DFT results

HfPd2Zn3 (P4mm) by r²SCAN → volume 15.3 Å³ per atom
Ag5Al2F12 (C2/m) by r²SCAN → mean field temperature 47 K, Curie Weiss temperature -47 K, magnon bandwidth 25 meV, fastest magnon speed 21 km/s
Rb4Sc3PuTe8 (R-3m) by r²SCAN+rVV10 → sizes of spin moments (with spin-orbit coupling, Pu) 4.75 μB
HfTi2Rh (Immm) by r²SCAN → states at the Fermi level per eV per atom of its element (Hf 5d) 0.50, states at the Fermi level per eV per atom of its element (Ti 3d) 0.86, states at the Fermi level per eV per atom of its element (Rh 4d) 0.35
monoclinic ZnIn2Te2Se2 (C2, No. 5) by r²SCAN+rVV10 → distance to the next valence band 0.27 eV
monoclinic BaGaAl (Cm, No. 8) by r²SCAN → plasma frequency 3.14 eV, rms Fermi velocity 4.68 ×10⁵ m/s, resistivity times mean free path 25.4 ×10⁻¹⁶ Ω m², lowest plasma frequency 2.20 eV, highest plasma frequency 3.94 eV, resistivity times mean free path along best axis 17.5 ×10⁻¹⁶ Ω m²
tetragonal BeP2 (P41212, No. 92) by r²SCAN → hole mass (in the ab plane) 0.90 m_e, hole mass (along c) 0.38 m_e
HfNbPt4 (C2/m) by r²SCAN → unscreened plasma energy of free electrons 4.54 eV, least unscreened plasma energy over polarisations 3.93 eV, lowest plasmon 12.13 eV, sunlight absorbed by an opaque piece 50 %, daylight through a 10 nm film 22 %, width of hyperbolic range 0.00 eV
rhombohedral CaBi2PtO6 (R3, No. 146) by r²SCAN → hole mass (in the ab plane) 2.8 m_e, hole mass (along c) 1.9 m_e
monoclinic SrRhSi2 (P21/m, No. 11) by r²SCAN → resistivity times mean free path along worst axis 49.7 ×10⁻¹⁶ Ω m²
Zr4Au2In5 (P2/m) by r²SCAN → elastic constant (C46) 4.3 GPa
hexagonal HoCo6Ge6 (P6/mmm, No. 191) by r²SCAN → states at the Fermi level per eV per atom of its element (Ho 5d) 0.16, states at the Fermi level per eV per atom of its element (Co 3d) 0.36, states at the Fermi level per eV per atom of its element (Ge 4s) 0.009, states at the Fermi level per eV per atom of its element (Ge 4p) 0.094
tetragonal ordered ScMg0.25Zn0.75 (P4/mmm, No. 123) by r²SCAN → states at the Fermi level 0.80 per eV per atom
HgGeS (P3m1) by r²SCAN+rVV10 → mean Bader basin volume (Hg) 31.4 Å³, mean Bader basin volume (Ge) 19.1 Å³, mean Bader basin volume (S) 24.5 Å³
monoclinic FrLi3I4 (Pm, No. 6) by r²SCAN+rVV10 → mean Bader charge (Fr) 0.82 e, mean Bader charge (Li) 0.89 e, mean Bader charge (I) -0.88 e
monoclinic Ti6VAl5 (P2/m, No. 10) by r²SCAN → elastic constant (C44) 60.0 GPa, elastic constant (C55) 52.1 GPa, elastic constant (C66) 85.8 GPa, elastic constant (C15) -38.3 GPa, elastic constant (C25) 20.8 GPa, elastic constant (C35) 8.6 GPa
monoclinic Ag2Zn (C2/m, No. 12) by r²SCAN → elastic constant (C11) 152 GPa, elastic constant (C12) 81.4 GPa, elastic constant (C13) 80.0 GPa, elastic constant (C22) 141 GPa, elastic constant (C23) 94.2 GPa, elastic constant (C33) 131 GPa
ScSbO4 (P21/c) by r²SCAN → distance to the next valence band 0.29 eV
tetragonal TiPd5Ge (P4/mmm, No. 123) by r²SCAN → plasma frequency 2.64 eV, rms Fermi velocity 3.70 ×10⁵ m/s, resistivity times mean free path 31.7 ×10⁻¹⁶ Ω m², lowest plasma frequency 2.54 eV, highest plasma frequency 2.69 eV, resistivity times mean free path along best axis 30.9 ×10⁻¹⁶ Ω m²
orthorhombic Na2Co(HPO3)2 (P212121, No. 19) by r²SCAN+U → energy above hull 12 meV/atom, density 2.97 g/cm³
VNi4Pt4 (I4/mmm) by r²SCAN → nearest neighbours (Ni–Ni) 2.50 Å, nearest neighbours (V–Pt) 2.50 Å
orthorhombic Hf3V4P4 (Immm, No. 71) by r²SCAN → resistivity times mean free path along worst axis 27.1 ×10⁻¹⁶ Ω m²
tetragonal FePd4Au3 (P4/mmm, No. 123) by r²SCAN+SOC → magnetic anisotropy constant -0.98 MJ/m³, magnetic anisotropy energy -0.76 meV per magnetic atom, spin magnetisation 0.36 T
Fe2RhPd3 (Cmmm) by r²SCAN → log moment slope with log volume 0.33, hydrostatic bulk modulus 189 GPa